SnSTe (space group I2_12_12_1, orthorhombic) / MACE-MPA-0 (machine-learned potential) / volume 34.9 Å³ per atom
GeSn8C (space group R3m, rhombohedral) / r²SCAN / density 5.695 g/cm^3 / mean nearest-neighbor separation 2.602 angstrom / a 4.379 angstrom / unit cell dimension c 54.48 angstrom / mean radius of the first coordination shell around the tin site 2.730 angstrom
ordered Ga0.875Al0.125S (space group P3m1, trigonal) / rSCAN / hole effective mass m_h* harmonically averaged over directions 0.609 m_0
Sc2Si3 (space group Immm, orthorhombic) / optPBE-vdW (remark: doubtful: it includes the strain energy of another functional's geometry) / heat of formation -0.60 eV/atom
Hf2IrPtCu2Al2 (space group Pmmm, orthorhombic) / PET-MAD-S 1.6 (machine-learned potential) / configurational energy (P-4m2 ordering taken as zero) 115.3 meV per atom
LiZrRhGe (space group F-43m) / PET-OMAD-S (machine-learned potential) / volume 14.8 Å³ per atom
Sb4As2TeS3 (space group Cm) / vdW-DF-C09 (remark: doubtful: the gap is so narrow that the bands may be crossed or inverted) / calculated electronic band gap 0.12 eV
Co3FePdNi3 (space group P4mm, tetragonal) / GGA-PBEsol / electronic density of states near the Fermi level (within about 0.2 eV) 1.132 states/eV per atom / spin polarisation near the Fermi level -72.99 % / largest on-site spin moment 2.701 μB